Calculated properties

With LAK on r²SCAN geometries, we obtain for the 12 Zn atoms in amorphous In-Ga-Zn oxide (In:Ga:Zn = 1:4:1) (defect-free, quenched sample 3) (remark: such values missed their lab check; a learned potential made the glass) a site-averaged absolute value of C_Q for ⁶⁷Zn (all Zn sites) of 23.3 MHz, a mean absolute value of C_Q (e²qQ/h) for ⁶⁷Zn in the 9 ZnO4 polyhedra of 24.1 MHz and a mean absolute value of C_Q (e²qQ/h) for ⁶⁷Zn in the 3 ZnO5 polyhedra of 21.0 MHz.